DFT results

(2 0 $\bar{1}$)-oriented ZnSnSiO$_5$ surface (P2$_1$/m); r2SCAN; surface energy γ: 1.0 J/m²
Pt$_2$ZrAl (P6$_3$/mmc); r2SCAN; formation energy per atom: -1.2 eV/atom